{"formula": "ordered HgSe₀.₅S₀.₅", "sg": "P4̄m2", "xc": "PET-OMAD-S (machine-learned potential)", "ΔE_mix vs. F4̄3m HgS and F4̄3m HgSe [meV atom⁻¹]": 4.548}
{"formula": "Hg4SeS3", "sg": "P-43m", "xc": "HSE06 hybrid DFT", "remark": "doubtful: it includes the strain energy of another functional's geometry", "ΔE_mix vs. F4̄3m HgS and F4̄3m HgSe [meV atom⁻¹]": 6.357}